compound; symmetry; system; functional; remark; result
Cu3C; P6322; -; DFT-LDA; -; enthalpy of formation 0.61 eV atom⁻¹
ordered SrS0.2Se0.8; I4/mmm; at 1 GPa; revTPSS; -; volume 29.6 Å³/atom
HfSrO3; Cmcm; +2% biaxial strain in the (001) plane; r2SCAN meta-GGA; without LO-TO splitting; maximum zone-center phonon frequency (no LO-TO splitting) 806 cm^-1
PtGe2; Pnnm; -; HSE06 hybrid DFT; -; D(E) averaged from about 0.2 eV below to about 0.2 eV above EF 0.270 states/eV per atom
AgTiF6; P-1; +0.5% biaxial strain in the (001) plane; HISS; -; magnetic moment per atom 0.12 Bohr magnetons per atom
Zn3CaBa2O3S3; R3; -; LC-ωPBE; -; "Hill shear modulus 30.68 GPa; E_Hill 80.06 GPa; highest zone-center phonon frequency of the computed cell 564.2 cm^-1; BaZnOS–CaZnOS mixing energy (P3m1 endmembers as reference) -4.149 meV/atom; isotropic Poisson ratio (VRH) 0.305; longitudinal sound velocity vl (polycrystalline) 4.854 km/s"
Ag4CdCaS4; C2/m; -; DFT-LDA; -; volume 18.9 Å³/atom
BeAg2I3Br; Cm; -; HSE06 hybrid DFT; doubtful: it includes the strain energy of another functional's geometry; BeAg2I4–BeAg2Br4 mixing energy (I-42m endmembers as reference) 0.398 meV/atom
WOF3; Cmcm; +0.8% biaxial strain in the (100) plane; HISS+SOC; -; calculated band gap Eg 0.00 eV
stannite InZn2CuS4; -; -; HSE06 hybrid DFT; -; calculated lowest direct bandgap 2.069 eV
MoPt3Se2Te6; P3m1; -; r²SCAN+rVV10; -; "cell length a 3.698 Å; length of lattice vector c 25.03 Å; ρ_calc 8.987 g/cc; mean NN distance 2.677 Å"
ordered In0.6Al0.4As; Imm2; -; DFT (PBEsol); -; conduction-band effective mass 0.04 m₀
HgCd5Se2Te4; C2; -; DFT (PBEsol); -; "Hill shear modulus 14.25 GPa; E_Hill 38.61 GPa; highest zone-center phonon frequency of the computed cell 171.6 cm^-1; Hg3SeTe2–Cd3SeTe2 mixing energy (I-4m2 endmembers as reference) 5.197 meV/atom; isotropic Poisson ratio (VRH) 0.355; longitudinal sound velocity vl (polycrystalline) 3.206 km/s"
Zn2Ba3; P-3m1; -; DFT (PBEsol); without LO-TO splitting; maximum zone-center phonon frequency (no LO-TO splitting) 107 cm^-1
BSiSbN4; R3; -; MS0; -; directional harmonic mean hole mass ⟨1/mh*⟩⁻¹ 1.545 m₀
BiInSb2O6; Pc; -; DFT (PBEsol); -; bulk elastic modulus 27 GPa